{"compound": "the gas-phase dissociative electron attachment e⁻ + Si(allyl)F3 → Si(allyl)F2 + F⁻", "method": "ωB97M-V//ωB97X-D3(BJ)", "remark": "not checked against measurements", "E_th (thermochemical, 0 K) [eV]": 3.39}
{"compound": "single F-for-O substitution in a low-density model of amorphous InGaZnO4 at 4.75 g/cm³", "system": "mean of the values at the individual sites", "method": "HISS", "remark": "a learned potential made the glass; not checked against measurements; some of its traps are shallow in r2SCAN, and may ionise in a larger cell", "trap depth E_c − E_t (+/-) [eV]": -0.12}
{"compound": "silicon nitride", "system": "recoiling N atom, β-phase Si3N4, 17.2 eV primary knock-on atom from a site off the C_3 axes, 3-fold coordinated by Si, 182-atom simulation cell at 0 K, launched roughly 3° off [-1010], 55° from head-on with a bonded neighbour, aimed to miss the N atom 4.1 Å ahead by 0.5 Å, one run", "method": "RPBE on r²SCAN geometries", "remark": "not checked against measurements", "stored defect energy after relaxation [eV]": 9.62}
{"compound": "the Si vacancy on Si/Ti-terminated FeB-type TiSi(001)", "system": "ideal cut, lowest-energy termination", "method": "DFT (r2SCAN)", "remark": "this method missed its lab check on pure metals' adatoms; may include the magnetism of the slab's underside; uses lower magnetic states in which it wasn't relaxed; this ideal face wouldn't be stable in equilibrium", "E_m∥, migration barrier in the [010] direction [eV]": 2.13, "Arrhenius activation energy for diffusion (formation + migration) in direction [010], stoichiometric material at 300 °C [eV]": 3.61, "barrier height for migration crosswise to [010] [eV]": 2.69, "E_a of diffusion ⊥ [010], formation energy included, stoichiometric crystal at 300 °C [eV]": 4.17}